DFT results

TASK on r²SCAN geometries run on P63mc GaN containing 2.7×10²¹ cm⁻³ of Si_Ga substitutional defects (6.25% of Ga sites), neutral dopants arranged periodically, fixed undoped r2SCAN cell, without spin-orbit interaction (remark: not checked against measurements) finished: VBM shift upon doping, with host-core alignment = -0.079 eV, Bloch character retained by the valence band edge = 83 %, silicon character of the valence band edge = 0.2 %, CBM shift upon doping, with host-core alignment = -0.207 eV, conduction-band-edge spectral weight after doping = 97 %, percentage contribution of silicon to the conduction band minimum (CBM) = 2.6 %
B2GP-PLYP-D3(BJ)//ωB97X-D3(BJ) run on gaseous Si(nPr)⁻, triplet, anion of: propylsilicon (remark: the singlet is spin-contaminated, so the true gap is probably about twice this) finished: Eel(S = 0) − Eel(S = 1) = 0.21 eV
scalar-relativistic MP2 run on Ca–Au pair (neutral atoms, isolated), lowest electronic state found, relative to the separated-atom limit (remark: not checked against measurements) finished: E_int at R = 1.8 Å = 3.675 eV, E_int at R = 2 Å = 0.124 eV, E_int at R = 2.2 Å = -1.584 eV
HSE06 run on Si4O5N2/Si(001), Si atom (bonded to 4 O at 1.61 to 1.62 Å; 3.9 Å into the amorphous Si4O5N2 from the interface) in a stack (remark: one small model of the interface) finished: ground-state intrinsic atomic orbital (IAO) charge on the silicon atom = 1.86 e
RPBE//rev-vdW-DF2 run on CCHC on the (111) surface of rhodium precovered with 4.0 CH3C species per nm², periodic surface cell of 1.01 square nanometres (remark: the same calculation in rev-vdW-DF2 missed its lab check on clean surfaces) finished: energy of formation from CH4(g) and H2(g) = 5.11 eV, change in adsorption energy relative to the clean surface (positive = weaker binding) = 0.21 eV
r2SCAN run on amorphous 2:1:1 indium-gallium-zinc oxide, In atom (bonded to 6 O; 3.60 Å from the defect) at interstitial H (charge -1; as a hydroxyl; nearest metals Zn at 2.4 Å, Ga at 2.9 Å, In at 2.9 Å, In at 2.9 Å and In at 3.0 Å) (remark: such values missed their lab check, which had only other elements; a learned potential made the glass; it may ionize in a larger cell; metals trap two of the electrons, and in HSE06 such forms are almost never as stable as charge +1) finished: ¹¹⁵In C_Q = 225 MHz, quadrupolar asymmetry parameter ηQ = 0.68
binary-encounter-Bethe (BEB) theory on Hartree-Fock orbitals with an ωB97M-V threshold run on gaseous RhCl2Br, name: bromodichlororhodium (remark: not checked against measurements; Hartree-Fock's electronic state may differ from DFT's; a ground state's spin is unsure) finished: total electron-impact ionization cross section Q_ion(10 eV) = 0.000509 Å², total electron-impact ionization cross section Q_ion(12 eV) = 0.588 Å², total electron-impact ionization cross section Q_ion(15 eV) = 2.33 Å², total electron-impact ionization cross section Q_ion(20 eV) = 5.82 Å², total electron-impact ionization cross section Q_ion(30 eV) = 10.3 Å², total electron-impact ionization cross section Q_ion(50 eV) = 13.9 Å²
optB88-vdW//rev-vdW-DF2 run on reaction of adsorbed MoCl with adsorbed H to give adsorbed Mo and adsorbed HCl on the Si-terminated (110) surface of Mo5Si3 (remark: the same calculation in rev-vdW-DF2 missed its lab check; the saddle is mainly another motion than the bond's breaking) finished: activation barrier with respect to the separately adsorbed reactants = 2.53 eV
r²SCAN+rVV10 run on imidazole adsorbed on dried amorphous SiO2, with strained, exposed Si and 1.4 free OH per nm², 0.69 intact molecules per nm² (remark: this method missed its lab check; one small patch, and a learned potential made the glass; the surface is metastable, as it has a lower form) finished: adsorption energy E_ads (negative = exothermic) = -1.96 eV
ωB97M-V//r²SCAN+rVV10 run on β-Si3N4(0001) with 6.0 OH and 6.0 NH per nm², reaction O-H* + Ru(PhEt)(Et-chd) → O-Ru(PhEt)(Et-chd·H)* (Ru(PhEt)(Et-chd) = (1-ethyl-1,4-cyclohexadiene)(ethylbenzene)ruthenium), 1.50 nm² cell (remark: r2SCAN+rVV10 missed its lab check on barriers; a lower path may exist; the slab has a lower form) finished: Ea from the adsorbed state = 1.10 eV, transition-state energy referenced to the reactants at infinite separation = 0.07 eV
transition-state theory on rev-vdW-DF2//r²SCAN+rVV10 (no better than guessing on published processes) run on bare TiN(100) surface versus an amorphous SiO2 surface with 4.1 OH per nm², initial uptake of tricarbonyl(trimethylenemethane)ruthenium after the inhibitor 1-hexyne (100 Pa; a full layer wherever it stays), precursor pressure at the surface 10 Pa (remark: this method missed its lab check on sticking probabilities; first steps on ideal surfaces, not a film's selectivity; one patch of a glass that a learned potential made; the limits are for a further step that takes 1 s or no time; the reference surface relaxed to a lower form; the slab has a lower form; this approach missed its lab check on selectivity; uptake on TiN(100) is rough) finished: lower limit of log10 of the uptake rate on TiN(100) over that on SiO2 at 150 °C = 2.6, lower limit of log10 of the uptake rate on TiN(100) over that on SiO2 at 250 °C = -25.8, lower limit of log10 of the uptake rate on TiN(100) over that on SiO2 at 350 °C = -2.2, upper estimate of the log10 relative uptake rate, TiN (100) versus SiO2, at 150 °C = 7.3, upper estimate of the log10 relative uptake rate, TiN (100) versus SiO2, at 250 °C = -20.9, upper estimate of the log10 relative uptake rate, TiN (100) versus SiO2, at 350 °C = 8.5
r2SCAN run on GaN, N-site F complexed with N-site As, charge state 0 finished: atoms-in-molecules (AIM) charge of one gallium atom 3.3 Å from the defect's center = 1.23 e, atoms-in-molecules (AIM) charge of one nitrogen atom 3.5 Å from the defect's center = -1.60 e, atoms-in-molecules (AIM) charge of one gallium atom 3.9 Å from the defect's center = 1.41 e, atoms-in-molecules (AIM) charge of one nitrogen atom 3.9 Å from the defect's center = -1.60 e, atoms-in-molecules (AIM) charge of one nitrogen atom 4.0 Å from the defect's center = -1.61 e, atoms-in-molecules (AIM) charge of one gallium atom 4.2 Å from the defect's center = 1.62 e
r²SCAN+rVV10 run on single Sr atom on suspended graphene with one C vacancy and N substituted at all 3 rim sites, as adsorbed (remark: this method missed its lab check) finished: distance of the atom from the monolayer mid-plane = 1.85 Å
vdW-DF2 run on HCHO over a complete fcc-hollow H adlayer on Ru(0001), coverage 0.99 per nm², reacted: CH3O (with H from the surface, on Ru) (remark: not checked against measurements; other products may be lower) finished: reactive chemisorption energy, gas-phase reference (negative = exothermic) = -0.98 eV
optB88-vdW//rev-vdW-DF2 run on HI* + O* → OH* + I* step on the Co/Si-terminated (100) facet of CoSi (remark: not checked against measurements) finished: energy of reaction with all species adsorbed separately = -1.17 eV
r²SCAN+rVV10 run on one Pd atom on an ideal, vacancy-free InSe ML membrane (freestanding), as adsorbed (remark: this method missed its lab check) finished: distance of the atom from the monolayer mid-plane = 2.48 Å
PBEsol + Landauer transport run on O interstitial at the asymmetric Σ33 (-2 -13 5)/(-3 -3 2) grain boundary in bcc Mo (misorientation angle 33.6°), site at rank 18 of 90 in descending stability according to a machine-learned interatomic potential, solute atoms per area 0.72 nm⁻² (remark: the same calculation in r2SCAN missed its lab check on pure metals' clean boundaries) finished: added area-specific resistance vs. the undoped boundary = 0.047 fΩ m², specific resistance = 0.860 fΩ m², mean electron reflection probability for incidence from the (-2 -13 5) grain = 52.3 %, mean electron reflection probability for incidence from the (-3 -3 2) grain = 51.5 %, ballistic Landauer conductance per unit area = 0.6034 ×10¹⁵ S/m²
HSE06 run on interstitial-type H defect near the boundary of non-crystalline HfO2 on non-crystalline In3GaZn2O8, within amorphous HfO2, 0.1 Å off interface 2, attached to 1 O in charge state q = +1, to 1 Hf and 1 In in charge state q = -1 (remark: one site in one model) finished: total spin magnetic moment (q = 0) = 1 Bohr magnetons, IAO charge of the H atom, charge state 0 = 0.03 e, maximum Hirshfeld spin moment on a single atom (H), charge state 0 = 0.52 Bohr magnetons
DLPNO-CCSD(T)/CBS//B3LYP-D4 plus ωB97M-V/SMD solvation with no outer waters run on ligand substitution [Sn(H2O)5]²⁺ + C2H8N2 ⇄ [Sn(C2H8N2)(H2O)2]²⁺ + 3 H2O in aqueous medium, ligand, in any protonation state: ethylenediamine (remark: the same calculation in ωB97M-V/SMD missed its lab check; the method's mean absolute error on like measurements is 9.5 log units) finished: log10 of the complex formation constant at 25 °C = 17.4
rev-vdW-DF2//r²SCAN+rVV10 run on (2×1)-reconstructed Si(100) carrying one H on every dimer atom, etch step (*Si)2(*SiH)SiH + F2(g) → (*Si)(*SiH)SiHF + *SiF (F2 breaking the Si-Si back bond), in-plane supercell area: 1.18 nm2 (remark: not checked against measurements) finished: energy change from the separated reactants to the product = -6.58 eV, product energy relative to the isolated reactants, at the most favourable site found = -6.66 eV
LAK on r²SCAN geometries run on a-InZnO (In:Zn = 1:3), Zn atom (bonded to 4 O; 3.64 Å from the defect) at an O vacancy (charge +2; the missing O was bonded to 2 In and 2 Zn; nearest metals In at 1.6 Å, Zn at 2.8 Å, In at 2.8 Å, Zn at 3.2 Å and Zn at 3.2 Å) (remark: such values missed their lab check; a learned potential made the glass; includes a lasting rearrangement of the glass) finished: ⁶⁷Zn quadrupole coupling constant (C_Q) = 22.0 MHz
r²SCAN ΔSCF on r²SCAN+rVV10 geometries run on bare m-HfO2(-111) surface, surface O atom (bonded to 3 Hf, and to Mo of the adsorbate; 0.4 Å below the adsorbate-free surface's top heavy atom) beside reacted MoF6 (split into F5Mo (on Hf and O) and F (on Hf)), at a coverage of 0.76/nm² (remark: its lab check passed, but had no case like this; other products may be lower) finished: O 1s binding energy (referenced to the vacuum level of the adsorbate-free surface, calibrated to one measured line) = 535.71 eV, O 1s BE shift from the substrate signal = 0.23 eV, ΔBE_initial(O 1s) vs. substrate peak = 0.38 eV, O 1s final-state shift vs. the substrate line = -0.15 eV
transition-state theory on r²SCAN+rVV10 run on non-crystalline Al2O3 with 7.2 surface OH groups per square nanometer, MoOF4 adsorbed on a full inhibitor layer of (dimethylamino)trimethylsilane (bound by SiMe3(NMe2) + H* → SiC3H9* + C2H7N; 2.7 per nm²), less one molecule per cell,, 1.11 nm² periodic slab model (remark: not checked against measurements; one patch of a glass that a learned potential made; the slab has a lower form; with estimated vibrations) finished: activation energy for molecular desorption from the Arrhenius equation at 400 °C = 1.45 eV, log₁₀ of the Arrhenius prefactor for desorption of the intact molecule, in s⁻¹, at 400 °C = 17.5, log10 of the molecular desorption rate constant in s⁻¹ at 250 °C = 3.6, log10 of the molecular desorption rate constant in s⁻¹ at 400 °C = 6.7, log10 of the molecular desorption rate constant in s⁻¹ at 550 °C = 8.6
optB88-vdW//r²SCAN+rVV10 run on clean (110) surface of tungsten, reaction [C5H14NSi]* + SiH2I2 → I* + [C5H14NSi]SiH2I* at a full inhibitor layer of (dimethylamino)trimethylsilane (bound by SiMe3(NMe2) → SiC5H14N* + ½ H2; 2.0 per nm²), 1.48 nm² periodic slab model (remark: not checked against measurements; a product has no bond to the surface, and might desorb; other bonds change too) finished: ΔE_rxn (separated reactants → adsorbed products) = -1.98 eV